First-principles data

crystal & symmetry & case & method & remark & result \\
\hline
ScAl7N8 & Cm & interstitial Ti, an ordered alloy & r2SCAN & this charge state isn't settled & minimum Ti–N interatomic distance in charge state 0 2.18 Å \\
AlN & - & interstitial Ti atom & DD-RSH-CAM & - & minimum Ti–N interatomic distance in charge state +4 1.80 Å; minimum Ti–N interatomic distance in charge state +3 1.84 Å; minimum Ti–N interatomic distance in charge state +2 2.02 Å; minimum Ti–N interatomic distance in charge state +1 2.12 Å; minimum Ti–N interatomic distance in charge state 0 2.14 Å \\
InAl7N8 & Cm & Ti incorporated on the In sublattice, alloy with an ordered atomic arrangement & DD-RSH-CAM & - & minimum Ti–N interatomic distance in charge state +1 1.90 Å; off-center displacement of Ti (charge state +1) 0.03 Å; minimum Ti–N interatomic distance in charge state 0 1.98 Å; off-center displacement of Ti (charge state 0) 0.06 Å \\
GaAl7N8 & Cm & interstitial Ti, an ordered alloy & r2SCAN & - & minimum Ti–N interatomic distance in charge state +4 1.81 Å; minimum Ti–N interatomic distance in charge state +3 1.84 Å; minimum Ti–N interatomic distance in charge state +2 2.02 Å; minimum Ti–Ga interatomic distance in charge state 0 2.22 Å; minimum Ti–N interatomic distance in charge state -1 2.03 Å; minimum Ti–Ga interatomic distance in charge state -2 2.04 Å \\
BN & F-43m & Ti incorporated on the B sublattice & HSE06 & - & minimum Ti–N interatomic distance in charge state +1 1.80 Å; off-center displacement of Ti (charge state +1) 0.02 Å; minimum Ti–N interatomic distance in charge state 0 1.83 Å; off-center displacement of Ti (charge state 0) 0.02 Å; minimum Ti–N interatomic distance in charge state -1 1.87 Å; off-center displacement of Ti (charge state -1) 0.05 Å \\